Calculated properties

Mo4Ru (#12); r2SCAN meta-GGA (remark: metallic, and in good metals electrons carry most of the heat); K/G: 2.43; longitudinal sound velocity: 6.36 km s⁻¹; transverse wave speed cT: 3.28 km s⁻¹; mean sound velocity vm: 3.67 km s⁻¹; ΘD: 441 K; κL,min: 1.2 W/mK
Ba2PbB6O12 (#148); r2SCAN meta-GGA; heat of formation: -2.68 eV/atom